compound, case, method, remark, result
a-Nb2O5, "reaction Nb-O + H2S → Nb-SH + H-O of one molecule with one Nb-O bond, at one 1.94 Å bond picked as typical, with the attacked Nb bonded to 7 O, and the leaving O to 2 Nb at an angle of 166° to the bond", transition-state theory on r2SCAN+rVV10, not checked against measurements; a learned potential made the glass; other bonds change too; the search is unsure in glasses with a metal; the attacked bond doesn't fully break; no tunnelling or back reaction, "log10 of the rate constant in s⁻¹ (once the molecule is beside the bond, 400 °C) 10.7; log10 of the rate per bond in s⁻¹ (in equilibrium with the gas at 1 bar, 400 °C) -1.5; log10 of the rate constant in s⁻¹ (once the molecule is beside the bond, 900 °C) 11.5; log10 of the rate per bond in s⁻¹ (in equilibrium with the gas at 1 bar, 900 °C) 1.0"
outward diffusion of F at the Si/Ti-terminated C54-TiSi2(131) surface, "axes a < b < c, the most weakly bound atom of an adsorbed layer of 9.5 F atoms/nm² (7 per cell), with the others left on the surface, from its most stable site up to 2.15 Å deep to that on the surface", BEEF-vdW + harmonic transition-state theory on rescaled rev-vdW-DF2 geometries and vibrations, "not checked against measurements; metastable, as a structure with a displaced host atom lies over 1 eV lower; rough, as the saddle is mainly a motion of other atoms; the saddle leads to a state with another adatom moved", log10 of the rate constant in s⁻¹ (200 °C) 12.5; log10 of the rate constant in s⁻¹ (300 °C) 12.6; log10 of the rate constant in s⁻¹ (400 °C) 12.6
amorphous CaMgSi2O6, "reaction Mg-O + NH3 → Mg-NH2 + H-O of one molecule with one Mg-O bond, at one 1.96 Å bond picked as typical, with the attacked Mg bonded to 4 O, and the leaving O to 1 Si, 1 Mg and 1 Ca at angles of 104° and 127° to the bond", transition-state theory on r2SCAN+rVV10, "not checked against measurements; a learned potential made the glass; other bonds change too; the search is unsure in glasses with a metal; includes the molecule's move from another atom, where it may react more easily; the attacked bond doesn't fully break; no tunnelling or back reaction", "log10 of the rate constant in s⁻¹ (once the molecule is beside the bond, 400 °C) 0.7; log10 of the rate constant in s⁻¹ (once the molecule is beside the bond, 900 °C) 6.0"
"hydrogenated amorphous silicon, with 10% H (modelled as H12Si108)", "reaction Si-H + CH3OH → Si-OCH3 + H2 of one molecule with one Si-H bond, at one 1.5 Å bond picked as typical, with the attacked Si bonded to H at 1.50, Si at 2.38, Si at 2.39 and Si at 2.41 Å, and the leaving H to 1 Si", transition-state theory on r2SCAN+rVV10, not checked against measurements; a learned potential made the glass; may be several orders of magnitude too high; no tunnelling or back reaction, "log10 of the rate constant in s⁻¹ (once the molecule is beside the bond, 25 °C) -28.4"
N out-diffusion at Sc-terminated ScSi(010), "axes c < a < b, 1.7 N atoms/nm², from its most stable site 2.15 to 4.3 Å deep to that up to 2.15 Å deep", rev-vdW-DF2 + harmonic transition-state theory, "not checked against measurements; run without spin, though it may be magnetic", log10 of the rate constant in s⁻¹ (200 °C) 1.2; log10 of the rate constant in s⁻¹ (300 °C) 3.2; log10 of the rate constant in s⁻¹ (400 °C) 4.7
outward diffusion of H at the stepped Rh(211) surface, "the most weakly bound atom of an adsorbed layer of 9.9 H atoms/nm² (7 per cell), with the others left on the surface, from its most stable site 2.15 to 4.3 Å deep to that up to 2.15 Å deep, no tunneling", r2SCAN+rVV10 + harmonic transition-state theory on rescaled rev-vdW-DF2 geometries and vibrations, not checked against measurements; the slab may have a lower magnetic state, log10 of the rate constant in s⁻¹ (200 °C) 8.1; log10 of the rate constant in s⁻¹ (300 °C) 8.9; log10 of the rate constant in s⁻¹ (400 °C) 9.5
a-Y2Si2O7, "reaction Si-O + HF → Si-F + H-O of one molecule with one Si-O bond, at one 1.67 Å bond picked as typical, with the attacked Si bonded to 4 O, and the leaving O to 2 Si at an angle of 123° to the bond", transition-state theory on r2SCAN+rVV10, "not checked against measurements; a learned potential made the glass; other bonds change too; may be several orders of magnitude too high; the search is unsure in glasses with a metal; the highest of 2 saddles; the H passes by way of another atom; rough, as the saddle's unstable mode wasn't resolved; a higher saddle may lie on the way; no tunnelling or back reaction", "log10 of the rate constant in s⁻¹ (once the molecule is beside the bond, 25 °C) -30.1; log10 of the rate per bond in s⁻¹ (in equilibrium with the gas at 1 bar, 25 °C) -30.1"
a-Zr2Al2O7, "reaction Zr-O + H2 → Zr-H + H-O of one molecule with one Zr-O bond, at one 2.23 Å bond picked for a low transition state, with the attacked Zr bonded to 7 O, and the leaving O to 3 Zr at angles of 87° and 146° to the bond", transition-state theory on r2SCAN+rVV10, not checked against measurements; a learned potential made the glass; other bonds change too; may be several orders of magnitude too high; the search is unsure in glasses with a metal; no tunnelling or back reaction, "log10 of the rate constant in s⁻¹ (once the molecule is beside the bond, 25 °C) 7.2; log10 of the rate per bond in s⁻¹ (in equilibrium with the gas at 1 bar, 25 °C) -12.0"